Computed values

Ge<sub>3</sub>Si(11-20) [R3m, no. 160], H-terminated 9.8 Å slab / HSE06@PBE / E<sub>vac</sub> − E<sub>CBM</sub>: 3.1 eV
WMo<sub>2</sub>Si<sub>6</sub>(001) [Immm, no. 71], 9.6 Å thick / RPBE (remark: doubtful: it includes the strain energy of another functional's geometry) / γ<sub>surf</sub>: 2.5 J/m²